Simulation summary

formula  space group  case  functional  remark  defect formation enthalpy ΔH$_f$ [eV]
VCrPd$_6$  P4/mmm  neutral Cr-on-Pd antisite (next to 4 Cr and 8 Pd), 32-atom cell, from the pure elements  HSE06  doubtful: it includes the strain energy of another functional's geometry  0.0
YFe4Ni8  C2/m  neutral Ni vacancy (10-fold site), 26-atom cell, from the pure elements  r2SCAN  -  1.4
Ag4CuAl3  P2/m  neutral Ag vacancy (next to 4 Ag, 4 Al and 4 Cu), 32-atom cell, from the pure elements  HSE06  doubtful: it includes the strain energy of another functional's geometry  0.8
BaMn$_2$Sn$_2$  I4/mmm  neutral He interstitial, 25-atom cell, from the pure elements  r2SCAN  -  1.4
Nb$_3$N$_2$  R$\bar{3}$c  neutral H interstitial, 40-atom cell, Nb-rich  OFR2  doubtful: it includes the strain energy of another functional's geometry  0.0
In5PAsSb3  Imm2  neutral Sb vacancy (site 1 of 3), 30-atom cell, from the pure elements  HSE06  doubtful: it includes the strain energy of another functional's geometry  2.7
ZrSn2O6  P-31m  neutral Sn interstitial, 27-atom cell, from the pure elements  r²SCAN+D3(BJ)  -  6.2
ordered InP$_{0.5}$Sb$_{0.5}$  Ima2  neutral In monovacancy (next to 1 P and 3 Sb), 32-atom cell, from the pure elements  PET-MAD-S 1.6 (machine-learned potential)  -  2.4
TiNiC  P$\bar{6}$2m  neutral Ni monovacancy, 27-atom cell, from the pure elements  MACE-MPA-0 (machine-learned potential)  -  0.5
CaZnGe  P31m  neutral Zn-on-Ge antisite (3-fold site), 27-atom cell, from the pure elements  TM  doubtful: it includes the strain energy of another functional's geometry  1.5
AgAt  F-43m  neutral At vacancy, 32-atom cell, At-rich  r2SCAN  doubtful  2.1
CsLiMgS2  C2/m  neutral Mg vacancy, 30-atom cell, from the pure elements  PBEsol  -  5.7
NbMo$_3$S$_7$Se  Cm  neutral Mo monovacancy (next to 6 S), 24-atom cell, from the pure elements  r2SCAN  doubtful: it includes the strain energy of another functional's geometry  5.2
Ti$_2$NbSi$_6$  C222  neutral H interstitial, 36-atom cell, from the pure elements  r2SCAN  -  0.2
Si$_6$C  R3m  neutral Si monovacancy (site 10 of 12), 42-atom cell, Si-rich  PBEsol  -  2.1
Nb$_3$W$_4$Mo  P4/mmm  neutral Nb monovacancy (site 2 of 2), 32-atom cell, from the pure elements  PET-OMat-S (machine-learned potential)  -  4.7